Computed values

Within DFT-HSE06, SmScGe [I4/mmm] is found to have a computed electronic band gap of 0.00 eV.

Within DFT-PBEsol, Sr3Zn6Ga3Pb2Ge [Fmm2] is found to have a computed electronic band gap of 0.00 eV.